Calculated properties

In9SnBi2 (space group P4/mmm), neutral Sn_Bi center, 24-atom simulation cell | r2SCAN+SOC (remark: doubtful: the cells may differ in a second way, such as a distortion that only some of them made, so their differences needn't come from the stated change) | density of electronic states g(E) within roughly 0.4 eV on either side of the Fermi level 0.452 states/eV per atom
ScRhCu4 (space group F-43m) | r2SCAN+SOC | density of electronic states g(E) within roughly 0.4 eV on either side of the Fermi level 0.601 states/eV per atom
delta′-dititanium nitride, In_Ti center, on 1 of 20 sublattice sites | optB88-vdW | density of electronic states g(E) within roughly 0.4 eV on either side of the Fermi level 0.557 states/eV per atom
Cs3PtO4 (space group I4/mmm), Se_O center, on 1 of 16 sublattice sites | rev-vdW-DF2 | density of electronic states g(E) within roughly 0.4 eV on either side of the Fermi level 0.974 states/eV per atom
Hf3Zr2C2N3 (space group Cm), neutral N-on-C antisite (next to 6 Hf), 30-atom cell | DFT-HSE06 | density of electronic states g(E) within roughly 0.4 eV on either side of the Fermi level 0.210 states/eV per atom
La2Pt2Au (space group P4/mbm), neutral Au_La center, 30-atom simulation cell | DFT-HSE06 | density of electronic states g(E) within roughly 0.4 eV on either side of the Fermi level 0.392 states/eV per atom
tetragonal yttrium dicarbide, Si_C center, on 1 of 16 sublattice sites | DFT-PBEsol (remark: doubtful: this method may have relaxed the cell to another structure than the given one) | density of electronic states g(E) within roughly 0.4 eV on either side of the Fermi level 0.247 states/eV per atom
Sc5Ag4Al (space group P4/mmm) | DFT-PBEsol | density of electronic states g(E) within roughly 0.4 eV on either side of the Fermi level 0.925 states/eV per atom